DFT results

ZrTa2NbN4 in No. 99, (110) facet, slab thickness = 8.8 Å by DFT (r2SCAN) -> calculated VBM–CBM gap 0.0 eV
AgZnCdGaTe4 in No. 6 by HSE12 -> calculated VBM–CBM gap 0.3 eV
Cs2SrSn2Se4 in No. 12, (010) facet, slab thickness = 4.2 Å by hybrid DFT (HSE06) (remark: doubtful: the cells may differ in a second way, such as a distortion that only some of them made, so their differences needn't come from the stated change) -> calculated VBM–CBM gap 1.8 eV
Ba4Ir2CuAu in No. 6 by DFT (r2SCAN) -> calculated VBM–CBM gap 0.0 eV